Simulation summary

We ran HSE06 on CaNi₄O₈ [R3̄m] (+0.5% biaxial strain in the (0001) plane) and found that its largest spin moment on one atom is 1.699 μB.
We ran optB86b-vdW on VCuNi [P-6m2] (on the lattice of VPtNi) (remark: doubtful) and found that its largest spin moment on one atom is 0.000 μB.
We ran PBEsol on F₆NiPt [R3̄] (-1.5% biaxial strain in the (10-10) plane) and found that its largest spin moment on one atom is 1.608 μB, its energy relative to the unstrained cell is 1.613 meV/atom and its mean in-plane stress, positive in tension is -1.434 GPa.
When Ba₂CeO₆Ru [Fm3̄m] is calculated with PBEsol (remark: doubtful: differences from other cells or methods may come from unequal k-meshes, smearings or other settings), the largest spin moment on one atom is 1.042 μB.
When SrMnSn [P4/nmm] (on the lattice of BaMnSn) is calculated with HSE06, the largest spin moment on one atom is 4.391 μB.
When La3MoO6 [R-3] is calculated with r2SCAN (remark: not the ground state; doubtful: two programs disagree under PBEsol), the largest spin moment on one atom is 2.014 μB.
We ran HSE06 on GdNbO4 [I41/amd] and found that its largest spin moment on one atom is 6.945 μB.
We ran r2SCAN on CuF₆Ge [P1̄] (-0.5% biaxial strain in the (001) plane) and found that its largest spin moment on one atom is 0.819 μB, its energy relative to the unstrained cell is 0.087 meV/atom and its mean in-plane stress, positive in tension is -0.261 GPa.
When BaMnSn [P4/nmm] is calculated with r²SCAN+rVV10, the largest spin moment on one atom is 4.393 μB.
When Ni₂Si₂Ti [P4/mbm] (on the lattice of MoNi2Si2) is calculated with LDA (remark: doubtful), the largest spin moment on one atom is 0.033 μB.
When CrCl₃ (chromium(III) chloride) [R3̄c] (on the lattice of MoCl3) is calculated with r2SCAN, the largest spin moment on one atom is 2.835 μB. In the lab, unstrained CrCl3 (vacancy-ordered CdCl2 type) shows an ordered moment of 3 μB (for Cr).
When O₆PbRuTe [P312] (at 10 GPa) is calculated with PBEsol, the largest spin moment on one atom is 0.958 μB.